Simulation summary

HSE run on monoclinic SrZnBe2F8 in C2/m finished: calculated least direct gap = 8.71 eV, calculated band gap with spin-orbit coupling = 8.50 eV